Within r2SCAN+rVV10, the band of the bend of OH bonded to two Al (mixed with the bend of OH bonded to two Al and Hf; the lower in wavenumber of 2 such; one mode per cell) at the reacting site after the step O-H* + HfBr4 → O-HfBr3* + HBr on hydroxylated alpha-Al₂O₃ (0001) carrying 15.3 × 10¹⁴ bridging OH/cm² (computational cell 1.4 nm² in area) (remark: the product may have lower forms) is found to have an assigned motion's contribution to the vibrational band of 63 %.
dissociative ionization of gaseous HfCl₄(CO) by electron impact to give HfCl₄ + CO⁺ + 2 e⁻ was studied in CCSD(T)//ωB97X-D3(BJ) (remark: not checked against measurements), where its thermochemical onset at 0 K equals 14.22 eV.
N replacing O near the interface of SiO₂ on the polar Al₀.₂₅Ga₀.₇₅N surfaces (1.1 Å into the amorphous SiO2 from interface 1, the metal face, (0001), of Al0.25Ga0.75N against SiO2, at a site bonded to 1 Al + 1 Si, Fermi level at the VBM of Al0.25Ga0.75N, against N2 molecules and O2 molecules) was studied in hybrid DFT (HSE06) (remark: one site in one model; not checked against measurements), where its E_form(q = +3) equals 3.34 eV, its E_form(q = +2) equals 3.15 eV, its E_form(q = +1) equals 3.78 eV, its E_form(q = 0) equals 5.45 eV and its E_form(q = -1) equals 8.09 eV.
Within hybrid DFT (HSE06), Ru on Ga's site in zinc-blende GaP (F-43m) (charge -1, spin 1, about C3v symmetry, nucleus: Ru with 4 P at 2.27 to 2.32 Å, part of the defect and with the most spin) (remark: not checked against measurements; the ground state is unsure) is found to have a ¹⁰¹Ru quadrupole coupling constant CQ of 196 MHz and an asymmetry parameter of the electric-field-gradient (EFG) tensor of 0.00.
Within B2GP-PLYP-D3(BJ)//ωB97X-D3(BJ), the gas-phase ion-pair formation e⁻ + Si(OMe)3(acac) → Si(OMe)3⁺ + acac⁻ + e⁻ (acac: acetylacetonato) (remark: not checked against measurements) is found to have a thermochemical onset at 0 K of 7.61 eV.
Within PBEsol ΔSCF on r2SCAN+rVV10 geometries, a surface Hf atom (bonded to 6 O, and to O of the adsorbate; 1.9 Å below the adsorbate-free surface's top heavy atom) beside intact adsorbed acetic acid on hydroxylated (1̄11) surface of monoclinic HfO₂ (2.3 terminal OH/nm², 2.3 bridging OH/nm², 2.3 H₂O/nm²) (at a coverage of 0.76/nm²) (remark: its lab check passed, but had no case like this; at best metastable, as a reacted form is lower; less sure for a transition metal in a compound) is found to have a Hf 4f7/2 chemical shift referenced to the substrate's own Hf 4f7/2 line of 0.35 eV.
an O vacancy with added F near the interface of nitrided SiO2 on the polar faces of 4H-SiC (0.9 Å inside the nitrided a-SiO₂ layer from interface 1, the (0001) Si face of 4H-SiC) was studied in DFT (r2SCAN) (remark: one site in one model; the same calculation in HSE06 missed its lab check), where its Fermi level above the 4H-SiC VBM at which charge states +1 and 0 have equal formation energy equals 1.81 eV and its Fermi level above the 4H-SiC VBM at which charge states 0 and -1 have equal formation energy equals 2.40 eV.
the elementary step N₂O* → N₂* + O* on CO-covered Ru(0001) with 9.8 preadsorbed CO per nm² (slab area 1.02 × 10⁻¹⁴ cm² per cell) was studied in harmonic transition-state theory on RPBE//rev-vdW-DF2 (remark: the reactant is unbound in this method, so this means little), where its base-10 logarithm of the forward reaction rate constant in s⁻¹ at 200 °C equals 2.6, its base-10 logarithm of the forward reaction rate constant in s⁻¹ at 300 °C equals 4.2 and its base-10 logarithm of the forward reaction rate constant in s⁻¹ at 400 °C equals 5.4.